DFT results

| crystal | symmetry | method | D_calc [g/cc] | decomposition energy (negative if stable) [meV/atom] | cohesive energy [eV atom⁻¹] |
|---|---|---|---|---|---|
| YSc5N6 | C2/m | r2SCAN | 4.61 | 39 | 6.52 |